TiRh2CuAl8 (Cmmm)
functional: PET-OMAD-S (machine-learned potential)
K_0: 107 GPa

Ag2Cu2Al (No. 160)
functional: GGA-PBE
average volume per atom: 15 Å^3/atom